First-principles data

1. SrMg4O5 (C2/m), under biaxial strain of +4.5% in the (001) plane: PBEsol volume 11.5 Å³ per atom